{"formula": "IrRuCl₆", "case": "two-dimensional crystal, uniaxial strain of +2% parallel to the shortest primitive vector", "xc": "LDA (VWN)", "density of states within about 0.2 eV of the Fermi level [states/eV per atom]": 0.896, "spin polarisation near the Fermi level [%]": -83.91, "largest spin moment on one atom [μB]": 0.581}
{"formula": "boron antimonide", "case": "two-dimensional crystal", "xc": "r2SCAN", "remark": "doubtful", "density of states within about 0.2 eV of the Fermi level [states/eV per atom]": 0.416}
{"formula": "CaPb₂", "sg": "#194", "case": "-1% equibiaxial strain in (0001)", "xc": "PBEsol", "density of states within about 0.2 eV of the Fermi level [states/eV per atom]": 0.456, "energy relative to the unstrained cell [meV/atom]": 2.206, "mean in-plane stress, positive in tension [GPa]": -1.201}
{"formula": "TaSbBr", "sg": "#160", "case": "under an applied pressure of 1 GPa", "xc": "rev-vdW-DF2", "density of states within about 0.2 eV of the Fermi level [states/eV per atom]": 0.636}
{"formula": "GaBAsSb", "sg": "#25", "xc": "LDA", "remark": "doubtful", "density of states within about 0.2 eV of the Fermi level [states/eV per atom]": 0.063}
{"formula": "Nb2WCN2", "sg": "P3m1", "case": "+0.8% uniaxial strain along [0001]", "xc": "PBEsol", "density of states within about 0.2 eV of the Fermi level [states/eV per atom]": 0.179}
{"formula": "SnSi₃C₂Ge₂", "sg": "#156", "xc": "GFN1-xTB (tight binding)", "density of states within about 0.2 eV of the Fermi level [states/eV per atom]": 0.112}
{"formula": "TaNbW4", "sg": "F-43m", "xc": "WC", "density of states within about 0.2 eV of the Fermi level [states/eV per atom]": 1.045}